According to r²SCAN molecular dynamics, the recoil ejection of W from the surface of initially clean W(110) surface with H at a coverage of 14.2 × 10¹⁴ cm⁻² (kick along the outward normal to the W atom, which has 10 W-W and 3 W-H bonds to the surface and lies 1.10 Å below the highest atom, 0.85 nm² cell at 0 K, one trajectory after a recoil of 11.39 eV) has a gain in potential energy (at 170.9 fs) of 9.98 eV, a gain in potential energy (at 227.29 fs) of 9.96 eV and a gain in potential energy (at 296.69 fs) of 9.90 eV.
According to r²SCAN molecular dynamics, the recoil ejection of Br from the surface of H-passivated Si(100)-2×1 (one H on every dimer atom) after H-to-Br exchange at an areal density of 0.8 nm⁻² (4.922 eV primary knock-on atom Br in the topmost position, 1 Br–Si bond to the slab, directed along the normal toward vacuum, 1.18 nm² cell, 0 K, one simulation) has a gain in potential energy (at 16.19 fs) of 0.74 eV, a gain in potential energy (at 33.79 fs) of 1.68 eV, a gain in potential energy (at 53.59 fs) of 2.59 eV, a gain in potential energy (at 77.79 fs) of 3.37 eV and a gain in potential energy (at 110.79 fs) of 3.76 eV.
At the r²SCAN molecular dynamics level, one impact of a neutral 35 eV Ar atom on clean monoclinic HfO₂(-111) surface (incident along the normal, aimed at a point 0.1 Å from the middle of the widest gap between the top atoms, on a line that passes 0.30 Å from O 2.0 Å below the top and 1.78 Å from Hf 1.5 Å below the top, slab at 0 K, depths below the host's highest atom, negative above it) (remark: one trajectory, not a mean) shows a gain in potential energy (at 200.7 fs) of 16.90 eV.
According to r²SCAN molecular dynamics, one impact of a neutral 4 eV Xe atom on clean (111)-oriented platinum surface (projectile launched 45° from the normal, aimed to miss one top-layer platinum atom by 1.69 Å and another by 0.41 Å, 0 K substrate, depths taken from the highest host atom, negative above it) (remark: one trajectory, not a mean) has a gain in potential energy (at 1.3 fs) of -0.06 eV, a gain in potential energy (at 27.2 fs) of -0.10 eV, a gain in potential energy (at 53.7 fs) of -0.11 eV, a gain in potential energy (at 80.2 fs) of -0.03 eV, a gain in potential energy (at 107.3 fs) of 0.45 eV and a gain in potential energy (at 131 fs) of 1.38 eV.
At the r²SCAN molecular dynamics level, the recoil ejection of HCl from the surface of α-quartz SiO2(0001) with 9.7 geminal silanols per nm², then modified (added HCl: 0.7 per nm²) (kick along the outward normal to the group HCl as a whole, which has no covalent bonds to the surface and whose Cl is outermost, 1.44 nm² cell at 0 K, one trajectory after a recoil of 0.4004 eV) shows a gain in potential energy (at 37.3 fs) of 0.10 eV, a gain in potential energy (at 83.8 fs) of 0.22 eV and a gain in potential energy (at 157.3 fs) of 0.28 eV.